Compound; Symmetry; System; Functional; Remark; Result
tetragonal LiCuGa2Te4; I-4; -; perturbation theory (r2SCAN); -; clamped-ion permittivity ε_∞ used for AMSET transport calculations 9.0
cubic Ga7AlAs8; F-43m; -; r²SCAN; -; net magnetization 0.0 μB per atom
orthorhombic GeVO4; Cmmm; -; r2SCAN+U; -; "ρ 5.43 g/cc; energy relative to competing phases 6 meV atom⁻¹"
triclinic Ca5Mo2N7; P-1; -; r²SCAN; -; ΔH_f -1.2 eV per atom
trigonal molybdenum sulfide selenide; P-3m1; -; HSE06+D3; -; "computed lowest direct bandgap 2.17 eV; ρ 6.41 g/cc; energy relative to competing phases 20 meV atom⁻¹"
Ag2InAlSe4; I-4; -; r2SCAN+rVV10; -; "ρ 5.39 g/cc; energy relative to competing phases 1 meV atom⁻¹; crystal binding energy relative to isolated atoms 3.54 eV per atom"
tetragonal PtTeO4; P42/m; -; r²SCAN; -; "shear modulus G 11 GPa; elastic modulus 30 GPa"
chalcopyrite-type LiPN2; -; temperature: 300, mass of: Li, mass: 63.5; Boltzmann equation in r2SCAN, with Li's mass set to 63.5; -; "average lattice thermal conductivity at 300 K (BTE, r2SCAN) with the atomic mass of one element changed 15.81 W/m-K; largest principal value of the r2SCAN BTE lattice thermal conductivity tensor at 300 K with the mass of one element artificially altered 15.95 W/m-K; lowest directional κ_L at 300 K (r2SCAN, phonon BTE, mass of one element altered) 15.51 W/m-K; ratio of maximum to minimum directional lattice thermal conductivity at 300 K from the Boltzmann transport equation with r2SCAN and an altered atomic mass for one element 1.03; direction-averaged κ_L at 300 K without isotope scattering (r2SCAN phonon BTE, modified atomic mass for one element) 16.54 W/m-K; mean fractional linewidth ⟨Γ/ω⟩ at T = 300 K from the phonon BTE (r2SCAN, one element assigned a different mass) 1.18 %"
Ba2GeAs2; P21/c; -; r2SCAN+rVV10; -; net magnetization 0.0 μB per atom
YbBr2; Pnnm; (011) surface; r²SCAN; may be polar; γ_surf 1.2 J m-2
CuAu-ordered InGaP2; -; -; a calculation of effective masses (r2SCAN on HSE06's structure, without spin-orbit coupling); -; energy separation between the highest and second-highest valence bands at the VBM k-point 0.00 eV
YAl2Si2; P-3m1; -; r²SCAN; -; net magnetization 0.0 μB per atom